Calculated properties

According to a study of an altermagnet's splitting in HSE06 (with r2SCAN+U's k-mesh correction), ε-iron(III) oxyhydroxide (Pmn21) has an average altermagnetic spin splitting (HSE06) of 0.102 eV.
At the r²SCAN level, LaCo4Ni5Zn4 (I4/mcm) shows a volume per atom of 13.2 Å³ per atom.
According to r²SCAN, Lu3Pt5Be2Al4 (Immm) has a total magnetic moment per atom of 0.00 μB/atom.
At the PBEsol level, Mg3Zn7Te10 (P-4m2) shows a total magnetic moment per atom of 0.00 μB/atom.
According to r²SCAN, Gd6Hg2N (P4/mmm) has a maximum local magnetic moment of 7.60 Bohr magnetons, a μ_0M_s of 2.35 T, a spin polarization ratio at the Fermi energy (absolute value) of 34 % and a min(E_non-FM) − E_FM of 0.0 meV per magnetic atom.
At the HSE06 level, Na2ThF6 (P321) shows a calculated smallest direct band-gap energy E_g,dir of 9.16 eV.
According to r²SCAN, BaMg2F6 (P4/mmm) has a density ρ of 3.89 g/cc, an energy relative to the most stable decomposition products of 39 meV per atom and a cohesion energy of 5.12 eV/atom.
According to HSEsol, Na6CdSe4 (P63mc) has a formation enthalpy of -1.10 eV/atom.